compound & symmetry & system & functional & remark & ²⁹Si HFC Axx (principal value of smallest magnitude) [MHz] & ²⁹Si principal hyperfine coupling constant (intermediate in magnitude) [MHz] & largest-magnitude principal component of A(²⁹Si) [MHz] \\
\hline
4H-silicon carbide & P6_3mc, no. 186 & (Si_C–Mg_Si) defect complex, 4H polytype, charge +3, spin 1/2, on the quasi-cubic site of C and the quasi-cubic site of Si, about Cs symmetry, nucleus: Si with 4 C at 1.82 to 1.97 Å, 1 Mg at 2.39 Å and 3 Si at 2.45 to 2.49 Å, part of the defect, 4.29 Å from the atom with the most spin & HSE06 & the isotropic part lacks core polarization & 2.98 & 3.24 & 3.82 \\